[B2GP-PLYP-D3(BJ)//ωB97X-D3(BJ)] gas-phase DEA channel TiCl3(OSiH3) + e⁻ → TiCl3⁻ + SiH3O (remark: not checked against measurements): thermodynamic threshold energy at 0 K = 2.98 eV